DFT results

* gas-phase reaction Ca(OiPr)2 → Ca(OiPr) + OiPr: ωB97M(2)//PBE0-D3(BJ) (remark: not checked against measurements) bond-breaking enthalpy at 298 K 398.0 kJ/mol
* the gas-phase reaction AlCl2(Me-amd) → AlCl2 + Me-amd, Me-amd: N,N'-dimethylacetamidinato: ωB97M-V//PBE0-D3(BJ) (remark: not checked against measurements) bond-breaking enthalpy at 298 K 521.0 kJ/mol, Gibbs free energy change of the reaction at 298 K and 1 bar 466 kJ/mol, Gibbs free energy change of the reaction at 500 K and 1 bar 425 kJ/mol, Gibbs free energy change of the reaction at 700 K and 1 bar 384 kJ/mol
* the gas-phase reaction Te(hmds)2 → Te(hmds) + hmds, hmds: bis(trimethylsilyl)amido: r2SCAN-D4//PBE0-D3(BJ) (remark: not checked against measurements) bond-breaking enthalpy at 298 K 212.5 kJ/mol
* gas-phase reaction SiF3(OH) → SiF3 + OH: CCSD(T)//PBE0-D3(BJ) (remark: not checked against measurements) bond-breaking enthalpy at 298 K 583.2 kJ/mol
* gas-phase reaction La(acnac)3 → La(acnac)2 + acnac, acnac: 4-methylamino-3-penten-2-onato: r2SCAN-D4//PBE0-D3(BJ) (remark: not checked against measurements; the functionals disagree widely) bond-breaking enthalpy at 298 K 422.3 kJ/mol
* gas-phase reaction Hf(iBu)4 → Hf(iBu)3 + iBu: ωB97M(2)//PBE0-D3(BJ) (remark: not checked against measurements) bond-breaking enthalpy at 298 K 334.6 kJ/mol
* gas-phase reaction TaF4(NHtBu) → TaF4 + NHtBu: PBE0-D3(BJ) (remark: not checked against measurements) bond-breaking enthalpy at 298 K 373.7 kJ/mol, reaction entropy at a temperature of 298 K and a pressure of 1 bar 194 J/(mol K)
* gas-phase reaction BiH2I → BiH2 + I: CCSD(T)//PBE0-D3(BJ) (remark: not checked against measurements) bond-breaking enthalpy at 298 K 191.3 kJ/mol
* gas-phase reaction TiEt(OMe)3 → TiEt(OMe)2 + OMe: r2SCAN-D4//PBE0-D3(BJ) (remark: not checked against measurements) bond-breaking enthalpy at 298 K 429.3 kJ/mol
* gas-phase reaction Si(SiMe3)F3 → SiF3 + SiMe3: r2SCAN-D4//PBE0-D3(BJ) bond-breaking enthalpy at 298 K 336.1 kJ/mol
* gas-phase reaction AlH2I → AlH2 + I: CCSD(T)//PBE0-D3(BJ) (remark: not checked against measurements) bond-breaking enthalpy at 298 K 351.8 kJ/mol
* the gas-phase reaction WF6(NH3) → WF6 + NH3: r2SCAN-D4//PBE0-D3(BJ) (remark: this method missed its lab check) bond-breaking enthalpy at 298 K 47.2 kJ/mol
* gas-phase reaction Co(CO)2(NO)(PEt3) → Co(CO)(NO)(PEt3) + CO: ωB97M(2)//PBE0-D3(BJ) (remark: this method missed its lab check; the functionals disagree widely; far from the other functionals) bond-breaking enthalpy at 298 K 301.3 kJ/mol
* the gas-phase reaction V(O)Et3 → V(O)Et2 + Et: ωB97M(2)//PBE0-D3(BJ) bond-breaking enthalpy at 298 K 217.1 kJ/mol
* gas-phase reaction TiF2 → TiF + F: r2SCAN-D4//PBE0-D3(BJ) bond-breaking enthalpy at 298 K 623.1 kJ/mol
* the gas-phase reaction Sr(NEt2)2 → Sr(NEt2) + NEt2: CCSD(T)//PBE0-D3(BJ) (remark: not checked against measurements) bond-breaking enthalpy at 298 K 271.3 kJ/mol
* the gas-phase reaction MoO2Cl2(AsH3) → MoO2Cl2 + AsH3: ωB97M-V//PBE0-D3(BJ) (remark: this method missed its lab check) bond-breaking enthalpy at 298 K 7.8 kJ/mol, Gibbs free energy change of the reaction at 298 K and 1 bar -30 kJ/mol, Gibbs free energy change of the reaction at 500 K and 1 bar -58 kJ/mol, Gibbs free energy change of the reaction at 700 K and 1 bar -86 kJ/mol
* gas-phase reaction GeCpCl3 → GeCl3 + Cp: ωB97M(2)//PBE0-D3(BJ) (remark: not checked against measurements) bond-breaking enthalpy at 298 K 266.5 kJ/mol
* gas-phase reaction Mo(CO)5(PF3) → Mo(CO)5 + PF3: PBE0-D3(BJ) (remark: this method missed its lab check) bond-breaking enthalpy at 298 K 160.2 kJ/mol, reaction entropy at a temperature of 298 K and a pressure of 1 bar 152 J/(mol K)
* the gas-phase reaction TiCpH3 → TiCpH2 + H: ωB97M(2)//PBE0-D3(BJ) (remark: not checked against measurements) bond-breaking enthalpy at 298 K 237.3 kJ/mol
* the gas-phase reaction TaF5(OH2) → TaF5 + H2O: PBE0-D3(BJ) (remark: not checked against measurements) bond-breaking enthalpy at 298 K 80.8 kJ/mol, reaction entropy at a temperature of 298 K and a pressure of 1 bar 129 J/(mol K)
* the gas-phase reaction Cu(allyl)2 → Cu(allyl) + allyl: r2SCAN-D4//PBE0-D3(BJ) (remark: not checked against measurements) bond-breaking enthalpy at 298 K 174.3 kJ/mol
* gas-phase reaction GeF4(NH2Me) → GeF4 + MeNH2: ωB97M(2)//PBE0-D3(BJ) (remark: not checked against measurements) bond-breaking enthalpy at 298 K 85.7 kJ/mol
* gas-phase reaction NHBr2 → NBr2 + H: PBE0-D3(BJ) (remark: not checked against measurements) bond-breaking enthalpy at 298 K 329.2 kJ/mol, reaction entropy at a temperature of 298 K and a pressure of 1 bar 111 J/(mol K)
* gas-phase reaction Al(CF3)Cl2 → AlCl2 + CF3: r2SCAN-D4//PBE0-D3(BJ) (remark: not checked against measurements) bond-breaking enthalpy at 298 K 287.9 kJ/mol
* the gas-phase reaction Ni(CO)3 → Ni(CO)2 + CO: ωB97M(2)//PBE0-D3(BJ) (remark: this method missed its lab check) bond-breaking enthalpy at 298 K 165.5 kJ/mol
* the gas-phase reaction RhCp(CO)(NCMe) → RhCp(NCMe) + CO, NCMe: acetonitrile: PBE0-D3(BJ) (remark: not checked against measurements) bond-breaking enthalpy at 298 K 222.6 kJ/mol, reaction entropy at a temperature of 298 K and a pressure of 1 bar 168 J/(mol K)
* gas-phase reaction GeH3(OiPr) → GeH2(OiPr) + H: ωB97M(2)//PBE0-D3(BJ) bond-breaking enthalpy at 298 K 346.5 kJ/mol
* gas-phase reaction RuCpMe(CO)2 → RuCpMe(CO) + CO: ωB97M-V//PBE0-D3(BJ) (remark: this method missed its lab check) bond-breaking enthalpy at 298 K 193.3 kJ/mol, Gibbs free energy change of the reaction at 298 K and 1 bar 143 kJ/mol, Gibbs free energy change of the reaction at 500 K and 1 bar 109 kJ/mol, Gibbs free energy change of the reaction at 700 K and 1 bar 75 kJ/mol
* gas-phase reaction TaF4(NH2) → TaF3(NH2) + F: ωB97M(2)//PBE0-D3(BJ) bond-breaking enthalpy at 298 K 605.2 kJ/mol
* gas-phase reaction SiI(OMe)3 → Si(OMe)3 + I: CCSD(T)//PBE0-D3(BJ) bond-breaking enthalpy at 298 K 349.6 kJ/mol
* the gas-phase reaction Y(hfac)3 → Y(hfac)2 + hfac, hfac: hexafluoroacetylacetonato: ωB97M-V//PBE0-D3(BJ) (remark: not checked against measurements) bond-breaking enthalpy at 298 K 491.9 kJ/mol, Gibbs free energy change of the reaction at 298 K and 1 bar 428 kJ/mol, Gibbs free energy change of the reaction at 500 K and 1 bar 381 kJ/mol, Gibbs free energy change of the reaction at 700 K and 1 bar 334 kJ/mol